Computed values

With HSE, we obtain for Ba3MgO [Pm-3m] (-2% biaxial strain in the (001) plane) an electronic density of states near the Fermi level (within about 0.2 eV) of 0.695 states/eV per atom, a strain energy per atom of 0.934 meV/atom and a direction-averaged in-plane stress σip (positive for tension) of -0.197 GPa.
Calculations on hexagonal molybdenum phosphide (-1% biaxial strain in the (11-20) plane) with HISS yield an electronic density of states near the Fermi level (within about 0.2 eV) of 0.270 states/eV per atom, a mean magnitude of the group velocity on the Fermi surface of 8.286 10⁵ m/s, a strain energy per atom of 5.061 meV/atom and a direction-averaged in-plane stress σip (positive for tension) of -5.892 GPa.
Calculations on SrLaAu₂P₂ (strontium lanthanum gold phosphide) [P-3m1] with r2SCAN-L yield an electronic density of states near the Fermi level (within about 0.2 eV) of 0.367 states/eV per atom.
Calculations on Ni₆CoSb (nickel cobalt antimonide) [P-6m2] with LDA yield an electronic density of states near the Fermi level (within about 0.2 eV) of 1.192 states/eV per atom, a spin polarization near EF of -53.68 % and a largest single-site spin moment (m_max) of 1.699 Bohr magnetons.
Calculations on the Pd-In compound Pd₃In [Pm-3m] (+1.6% uniaxial strain along [110]) with HSEsol yield an electronic density of states near the Fermi level (within about 0.2 eV) of 0.486 states/eV per atom, a mean magnitude of the group velocity on the Fermi surface of 5.437 10⁵ m/s, a strain energy per atom of 1.125 meV/atom and a σ (uniaxial, tension positive) of 1.208 GPa.
Calculations on the Mg-Rh-Pd-Ga compound MgRhPdGa [F-43m] with HSE12s yield an electronic density of states near the Fermi level (within about 0.2 eV) of 0.317 states/eV per atom and a mean magnitude of the group velocity on the Fermi surface of 6.547 10⁵ m/s.
With rev-vdW-DF2, we obtain for ordered Sc₂GeBr₁.₅Cl₀.₅ [Cm] an electronic density of states near the Fermi level (within about 0.2 eV) of 0.217 states/eV per atom.
Calculations on CaZrP₂ (calcium zirconium phosphide) [R-3m] with MS0 yield an electronic density of states near the Fermi level (within about 0.2 eV) of 0.102 states/eV per atom.
With mBEEF, we obtain for the Nb-V-Mo compound NbVMo₂ [P4/mmm] an electronic density of states near the Fermi level (within about 0.2 eV) of 0.650 states/eV per atom and a mean magnitude of the group velocity on the Fermi surface of 6.956 10⁵ m/s.
Calculations on BaPtGa [P63/mmc] with vdW-DF2 (remark: doubtful) yield an electronic density of states near the Fermi level (within about 0.2 eV) of 0.724 states/eV per atom.
Calculations on the Sr-Zn compound SrZn₅ [F-43m] with GGA-PBEsol yield an electronic density of states near the Fermi level (within about 0.2 eV) of 0.365 states/eV per atom.
Calculations on HfTi2Ag2NiAl3 [Amm2] with r²SCAN yield an electronic density of states near the Fermi level (within about 0.2 eV) of 0.560 states/eV per atom.